Simulation summary

Ca2PtSnO6 (space group P21/c), missing oxygen atom (V_O), crystallographic site 4e, x/a = 0.14, y/b = 0.2, z/c = 0.45 by r2SCAN with HSE06 band edges => unpaired electrons (charge +2) 0.00, unpaired electrons (charge +1) 1, unpaired electrons (charge 0) 0.00, unpaired electrons (charge -1) 1
LaSi2P6 (space group Cmc21), Si vacancy, site 8b at 0.17 0.18 0.19 by r2SCAN with HSE06 band edges => unpaired electrons (charge +1) 1, unpaired electrons (charge 0) 0.00, unpaired electrons (charge -2) 0.00